{"formula": "sinoite (disilicon dinitride oxide)", "case": "diffusion of interstitial germanium, path: the lowest for long-range travel along one line, charge +2", "xc": "HSE06 hybrid DFT", "remark": "not checked against measurements", "lowest eigenvalue of the saddle-point elastic dipole tensor relative to the orientation-averaged ground state (positive for lattice expansion) [eV]": -1.2, "middle principal value of the elastic dipole difference between the transition state and the orientational average of the ground state, positive for expansion [eV]": -1.2, "ΔP_max, largest principal elastic dipole of the transition state after subtracting the orientation-averaged ground-state dipole (positive for dilatation of the crystal) [eV]": 9.6}
{"formula": "zinc blende indium phosphide", "case": "diffusion of interstitial sodium, path: the lowest for long-range travel, charge +1", "xc": "DFT (PBEsol)", "remark": "the same calculation in r2SCAN missed its lab check", "lowest eigenvalue of the saddle-point elastic dipole tensor relative to the orientation-averaged ground state (positive for lattice expansion) [eV]": -3.0, "middle principal value of the elastic dipole difference between the transition state and the orientational average of the ground state, positive for expansion [eV]": 3.3, "ΔP_max, largest principal elastic dipole of the transition state after subtracting the orientation-averaged ground-state dipole (positive for dilatation of the crystal) [eV]": 3.3}
{"formula": "zinc-blende GaP", "sg": "F-43m", "case": "H migration by the interstitial mechanism, path: the lowest for long-range travel, charge +1", "xc": "HSE06 hybrid DFT", "remark": "not checked against measurements", "lowest eigenvalue of the saddle-point elastic dipole tensor relative to the orientation-averaged ground state (positive for lattice expansion) [eV]": -7.3, "middle principal value of the elastic dipole difference between the transition state and the orientational average of the ground state, positive for expansion [eV]": -1.7, "ΔP_max, largest principal elastic dipole of the transition state after subtracting the orientation-averaged ground-state dipole (positive for dilatation of the crystal) [eV]": -1.7}
{"formula": "alpha-alumina", "sg": "No. 167", "case": "diffusion of interstitial ruthenium, path: the lowest for long-range travel within one plane, charge +1", "xc": "HSE06 hybrid DFT", "remark": "a rival form or path lies close; the supercell may bias an open shell's anisotropy; not checked against measurements", "lowest eigenvalue of the saddle-point elastic dipole tensor relative to the orientation-averaged ground state (positive for lattice expansion) [eV]": -2.1, "middle principal value of the elastic dipole difference between the transition state and the orientational average of the ground state, positive for expansion [eV]": 6.0, "ΔP_max, largest principal elastic dipole of the transition state after subtracting the orientation-averaged ground-state dipole (positive for dilatation of the crystal) [eV]": 15.0}
{"formula": "monoclinic zirconia", "sg": "No. 14", "case": "diffusion of interstitial chromium, path: the lowest for long-range travel along one line, charge +3", "xc": "HSE06 hybrid DFT", "remark": "a rival form or path lies close; the supercell may bias an open shell's anisotropy; not checked against measurements", "lowest eigenvalue of the saddle-point elastic dipole tensor relative to the orientation-averaged ground state (positive for lattice expansion) [eV]": -1.9, "middle principal value of the elastic dipole difference between the transition state and the orientational average of the ground state, positive for expansion [eV]": 10.7, "ΔP_max, largest principal elastic dipole of the transition state after subtracting the orientation-averaged ground-state dipole (positive for dilatation of the crystal) [eV]": 16.1}
{"formula": "4H-silicon carbide", "case": "diffusion of interstitial platinum, path: the lowest for long-range travel within one plane, charge 0", "xc": "DFT (PBEsol)", "remark": "not checked against measurements", "lowest eigenvalue of the saddle-point elastic dipole tensor relative to the orientation-averaged ground state (positive for lattice expansion) [eV]": -9.0, "middle principal value of the elastic dipole difference between the transition state and the orientational average of the ground state, positive for expansion [eV]": 2.6, "ΔP_max, largest principal elastic dipole of the transition state after subtracting the orientation-averaged ground-state dipole (positive for dilatation of the crystal) [eV]": 11.8}
{"formula": "α-quartz silica", "case": "diffusion of interstitial iron, path: the lowest for long-range travel along one line, charge +2", "xc": "HSE06 hybrid DFT", "remark": "the supercell may bias an open shell's anisotropy; not checked against measurements", "lowest eigenvalue of the saddle-point elastic dipole tensor relative to the orientation-averaged ground state (positive for lattice expansion) [eV]": -2.4, "middle principal value of the elastic dipole difference between the transition state and the orientational average of the ground state, positive for expansion [eV]": 1.2, "ΔP_max, largest principal elastic dipole of the transition state after subtracting the orientation-averaged ground-state dipole (positive for dilatation of the crystal) [eV]": 2.1}
{"formula": "rock-salt ZrN", "sg": "Fm-3m", "case": "F migration by the interstitial mechanism, path: the lowest for long-range travel", "xc": "r2SCAN meta-GGA", "remark": "not checked against measurements", "lowest eigenvalue of the saddle-point elastic dipole tensor relative to the orientation-averaged ground state (positive for lattice expansion) [eV]": -15.2, "middle principal value of the elastic dipole difference between the transition state and the orientational average of the ground state, positive for expansion [eV]": 14.2, "ΔP_max, largest principal elastic dipole of the transition state after subtracting the orientation-averaged ground-state dipole (positive for dilatation of the crystal) [eV]": 20.8}
{"formula": "c-silicon", "case": "diffusion of interstitial titanium, path: the lowest for long-range travel, charge +1", "xc": "r2SCAN meta-GGA", "remark": "this method missed its lab check", "lowest eigenvalue of the saddle-point elastic dipole tensor relative to the orientation-averaged ground state (positive for lattice expansion) [eV]": 0.7, "middle principal value of the elastic dipole difference between the transition state and the orientational average of the ground state, positive for expansion [eV]": 6.0, "ΔP_max, largest principal elastic dipole of the transition state after subtracting the orientation-averaged ground-state dipole (positive for dilatation of the crystal) [eV]": 9.3}
{"formula": "face-centered cubic gold", "case": "diffusion of the Pd_Au-V_Au complex, path: the lowest for long-range travel", "xc": "r2SCAN meta-GGA", "remark": "a rival form or path lies close; the same calculation in PBEsol missed its lab check", "lowest eigenvalue of the saddle-point elastic dipole tensor relative to the orientation-averaged ground state (positive for lattice expansion) [eV]": 1.2, "middle principal value of the elastic dipole difference between the transition state and the orientational average of the ground state, positive for expansion [eV]": 1.4, "ΔP_max, largest principal elastic dipole of the transition state after subtracting the orientation-averaged ground-state dipole (positive for dilatation of the crystal) [eV]": 6.7}
{"formula": "IGZO (InGaZnO4)", "sg": "No. 10", "case": "diffusion of interstitial arsenic, with its cations ordered, path: the lowest for long-range travel along one line, charge +3", "xc": "DFT (PBEsol)", "remark": "a rival form or path lies close; not checked against measurements", "lowest eigenvalue of the saddle-point elastic dipole tensor relative to the orientation-averaged ground state (positive for lattice expansion) [eV]": -5.1, "middle principal value of the elastic dipole difference between the transition state and the orientational average of the ground state, positive for expansion [eV]": 1.6, "ΔP_max, largest principal elastic dipole of the transition state after subtracting the orientation-averaged ground-state dipole (positive for dilatation of the crystal) [eV]": 6.6}
{"formula": "wurtzite aluminum nitride", "sg": "No. 186", "case": "diffusion of interstitial platinum, path: the lowest for long-range travel within one plane, charge 0", "xc": "DFT (PBEsol)", "remark": "not checked against measurements", "lowest eigenvalue of the saddle-point elastic dipole tensor relative to the orientation-averaged ground state (positive for lattice expansion) [eV]": -1.3, "middle principal value of the elastic dipole difference between the transition state and the orientational average of the ground state, positive for expansion [eV]": 2.4, "ΔP_max, largest principal elastic dipole of the transition state after subtracting the orientation-averaged ground-state dipole (positive for dilatation of the crystal) [eV]": 9.2}